{"formula": "reconstructed bare monoclinic HfO2(001) with O then replaced by 2 F at 2.8 per nm²", "case": "recoil ejection of HfF3 from the surface, kick along the outward normal to the group HfF3 as a whole with ligands that it shared with its neighbours, which has 4 Hf-O and 3 F-Hf bonds to the surface and whose Hf lies 1.60 Å below the highest atom, 1.06 nm² cell at 0 K", "xc": "RPBE on r2SCAN geometries", "remark": "not checked against measurements", "frozen-atom removal energy (to take neutral HfF3 far away with every atom frozen) [eV]": 13.06}